Calculated properties

According to HISS, interstitial O in wurtzite GaN (P63mc) (net spin 1 μB at charge -1 and 0 μB at charge -2, in a metastable form at charge -2) (remark: one charge is never the lowest (negative U); such values missed their lab check) has a structural relaxation energy of the q = -1 state from the atomic positions of the q = -2 state of 1.33 eV, a HR factor, q = -1, starting at the q = -2 geometry of 34, a ħΩ (charge -1, -1/-2 configuration coordinate) of 36 meV, a structural relaxation energy of the q = -2 state from the atomic positions of the q = -1 state of 1.56 eV, a HR factor, q = -2, starting at the q = -1 geometry of 39 and a ħΩ (charge -2, -1/-2 configuration coordinate) of 37 meV.